{"formula": "Al2 O7 Sn2", "sg": "#15", "xc": "mBEEF", "remark": "doubtful: it includes the strain energy of another functional's geometry", "heat of formation [eV atom⁻¹]": -2.41}
{"formula": "Mn6AlGe", "sg": "P-6m2", "xc": "r²SCAN+rVV10", "remark": "not the ground state", "heat of formation [eV atom⁻¹]": -0.14}
{"formula": "AlB4Sb3As2", "sg": "R3m", "xc": "GGA-PBEsol", "heat of formation [eV atom⁻¹]": 0.34}
{"formula": "C10H9IN2O", "sg": "#2", "xc": "MS-B86bl", "remark": "doubtful: it includes the strain energy of another functional's geometry", "heat of formation [eV atom⁻¹]": -0.05}